{"formula": "LaCuAg", "sg": "C2/m", "xc": "r2SCAN", "theoretical energy band gap [eV]": 0.0}
{"formula": "rhombohedral Pt3Y4", "sg": "R-3", "xc": "r2SCAN", "interband contribution to ε2 at 0.5 eV": 70, "interband contribution to ε2 at 0.75 eV": 54, "interband contribution to ε2 at 1 eV": 45, "interband contribution to ε2 at 1.25 eV": 33, "interband contribution to ε2 at 1.5 eV": 25, "interband contribution to ε2 at 2 eV": 15}
{"formula": "Sc3Hf3NbN8", "sg": "R-3m", "xc": "r2SCAN", "scandium electric field gradient (Vzz) [×10²¹ V/m²]": 0.40, "EFG asymmetry parameter η at the Sc site": 0.18, "Sc quadrupolar coupling magnitude [MHz]": 2.15, "maximum scandium nuclear quadrupole resonance (NQR) frequency [MHz]": 0.459, "hafnium electric field gradient (Vzz) [×10²¹ V/m²]": -3.61, "EFG asymmetry parameter η at the Hf site": 0.53}
{"formula": "hexagonal Ga3NiCo2Hf3", "sg": "P-62m", "xc": "r2SCAN", "elastic stiffness C11 [GPa]": 267, "elastic stiffness C12 [GPa]": 85.5, "elastic stiffness C13 [GPa]": 134, "elastic stiffness C33 [GPa]": 203, "elastic stiffness C44 [GPa]": 117}
{"formula": "La5ZnTe4", "sg": "I4/m", "xc": "r2SCAN+rVV10", "DOS(EF) (with SOC) [per eV per atom]": 0.49}
{"formula": "BaBiAs2", "sg": "C2/m", "xc": "r2SCAN+rVV10", "barium electric field gradient (Vzz) [×10²¹ V/m²]": 4.77, "EFG asymmetry parameter η at the Ba site": 0.53, "Ba quadrupolar coupling magnitude [MHz]": 27.2, "maximum barium nuclear quadrupole resonance (NQR) frequency [MHz]": 14.2, "bismuth electric field gradient (Vzz) [×10²¹ V/m²]": -40.4, "EFG asymmetry parameter η at the Bi site": 0.56}
{"formula": "hexagonal SnPtDy", "sg": "P-62m", "xc": "r2SCAN", "volume per atom [Å^3/atom]": 21}
{"formula": "monoclinic In4Mg2Y3", "sg": "C2/m", "xc": "r2SCAN", "Re(ε) at 633 nm": 2.8, "imaginary part of the relative permittivity at 633 nm": 19}
{"formula": "rhombohedral MgKP3O9", "sg": "R3", "xc": "r2SCAN", "potassium electric field gradient (Vzz) [×10²¹ V/m²]": -2.50, "EFG asymmetry parameter η at the K site": 0.00, "K quadrupolar coupling magnitude [MHz]": 3.64, "maximum potassium nuclear quadrupole resonance (NQR) frequency [MHz]": 1.82, "magnesium electric field gradient (Vzz) [×10²¹ V/m²]": 0.174, "EFG asymmetry parameter η at the Mg site": 0.00}
{"formula": "monoclinic C7H6BrNO", "sg": "P21/c", "xc": "r2SCAN+rVV10", "mean C Bader volume [Å³]": 10.4, "mean H Bader volume [Å³]": 5.6, "mean O Bader volume [Å³]": 16.0, "mean N Bader volume [Å³]": 12.5, "mean Br Bader volume [Å³]": 34.0}
{"formula": "cubic Sr4SiAs4", "sg": "P-43n", "xc": "r2SCAN+rVV10", "electron effective mass mn* (density of states) [mₑ]": 2.3, "effective DOS Nc (T = 300 K) [cm^-3]": 8.9e+19, "energy of the next conduction band above the lowest one [eV]": 0.00, "effective hole mass [mₑ]": 1.3, "valence-band density-of-states effective mass [mₑ]": 2.6, "valence band effective density of states Nv at 300 K [cm^-3]": 1e+20}
{"formula": "VOF2", "sg": "Cc", "xc": "r2SCAN+U", "opposite-spin valence band edge below the VBM [eV]": 0.16, "spin splitting between the conduction band edges [eV]": 0.33}
{"formula": "orthorhombic IrRh4Fe", "sg": "Pmmm", "xc": "r2SCAN", "elastic stiffness C44 [GPa]": 147, "elastic stiffness C55 [GPa]": 69.0, "elastic stiffness C66 [GPa]": 184}
{"formula": "monoclinic KCeC2O6", "sg": "C2/c", "xc": "r2SCAN+U", "distance between the nearest carbon and oxygen atoms [Å]": 1.27, "distance between the nearest cerium and oxygen atoms [Å]": 2.39, "distance between the nearest potassium and oxygen atoms [Å]": 2.84}
{"formula": "BaAg(SO4)2", "sg": "P-1", "xc": "HSE06", "theoretical energy band gap [eV]": 2.1}
{"formula": "monoclinic RhAlCa2O6", "sg": "C2/m", "xc": "r2SCAN", "Al quadrupolar coupling magnitude [MHz]": 0.741, "maximum aluminum nuclear quadrupole resonance (NQR) frequency [MHz]": 0.200, "rhodium electric field gradient (Vzz) [×10²¹ V/m²]": -0.72, "EFG asymmetry parameter η at the Rh site": 0.61}
{"formula": "cubic ReTmSr2O6", "sg": "Fm-3m", "xc": "r2SCAN", "average rhenium spin moment with its induced spin polarisation included [μ_B]": 1.97}
{"formula": "triclinic Fe5NbP6O24", "sg": "P1", "xc": "r2SCAN+U", "electron effective mass along an axis tilted 2 degrees from [111] [mₑ]": 13, "electron effective mass along an axis tilted 19 degrees from [10−1] [mₑ]": 29, "electron effective mass along an axis tilted 12 degrees from [1−10] [mₑ]": 32}
{"formula": "monoclinic SnAlGa", "sg": "P21/m", "xc": "r2SCAN", "hyperbolic spectral bandwidth Δ(ħω) [eV]": 0.00, "average interband contribution to Im(ε) in the 800–2500 nm range": 76}
{"formula": "monoclinic Zr3MgN", "sg": "C2/m", "xc": "r2SCAN", "interband contribution to ε2 at 0.5 eV": 46, "interband contribution to ε2 at 0.75 eV": 39, "interband contribution to ε2 at 1 eV": 32, "interband contribution to ε2 at 1.25 eV": 29, "interband contribution to ε2 at 1.5 eV": 23, "interband contribution to ε2 at 2 eV": 20}
{"formula": "monoclinic SnAu6Cu2", "sg": "C2/m", "xc": "r2SCAN", "DOS(EF) (with SOC) [per eV per atom]": 0.30}
{"formula": "MnAu6Al2", "sg": "C2/m", "xc": "r2SCAN", "net magnetic moment μ [μ_B/atom]": 0.0}
{"formula": "monoclinic Co(BC4N4)2·2H2O", "sg": "C2", "xc": "r2SCAN+rVV10 shifted to the HSE06 gap", "energy at which direct absorption first reaches 1 per micrometre [eV]": 6.04, "theoretical absorption onset energy minus bandgap [eV]": 1.49, "energy at which direct absorption first reaches 10 per micrometre [eV]": 6.83, "direct-transition absorption coefficient α(589 nm) [per μm]": 0.00, "photovoltaic efficiency limit of a 0.5 μm film from direct optical transitions [%]": 0.0}
{"formula": "monoclinic PuMn2Li3S6", "sg": "C2/m", "xc": "r2SCAN", "Mn-site μ_spin magnitude (incl. SOC) [μ_B]": 4.05, "Pu-site μ_spin magnitude (incl. SOC) [μ_B]": 3.95, "total spin mag. moment incl. SO coupling [μB per formula unit]": 12.84}